Calculated properties

r2SCAN gives Zr on Ga's site next to interstitial H in β-Ga2O3 (C2/m) (charge 0, at a 6-fold site of Ga, Cs symmetry) an average H–Ga bond length (2 bonds of the defect H, 80-site supercell, single k-point) of 1.827 Å and a total spin magnetic moment of 0 μ_B.